DFT results

BGa₂Mg₃Ru₃ (space group P31m), indium dopant on a gallium site (InGa), 1 out of 6 by r²SCAN → mean density of states in a window of roughly ±0.4 eV centred on EF 0.532 states/eV per atom
GeHfO₈Ti₂ (space group Pm), neutral hafnium-on-titanium antisite (HfTi) (site 1 of 2), simulation box of 24 atoms by DD-RSH-CAM → computed largest energy gap near the Fermi level 6.928 eV, computed gap between the highest occupied and lowest unoccupied levels 6.928 eV
AgF₆KRu (space group P312), neutral native potassium interstitial (Kᵢ), simulation box of 27 atoms by r²SCAN → total magnetic moment per cell 5 μ_B, max. atomic spin moment ms 1.137 μ_B
AlIn₂P₃ (space group C222) by HSE → computed largest energy gap near the Fermi level 2.178 eV, computed gap between the highest occupied and lowest unoccupied levels 2.178 eV
BaCd₂ (space group Imma), (110) surface plane, thickness t = 8.8 Å by HSE → computed band gap 0.0 eV
AgCo₂Ni (space group I4/mmm), (100) surface plane, thickness t = 7.1 Å by GGA-PBEsol → magnetic moment per atom 1.1 μB per atom
Ga₂RhSc₃ (space group P4/mmm), (110) surface plane, thickness t = 7.0 Å by PET-OMAD-S (machine-learned potential) → γ_surf 1.4 J/m²
Li2BaTiO4 (space group I-42m), neutral Ti vacancy, 32-atom cell by DD-r2SCANH → computed gap between the highest occupied and lowest unoccupied levels 4.170 eV, total magnetic moment per cell 4 μ_B, max. atomic spin moment ms 0.801 μ_B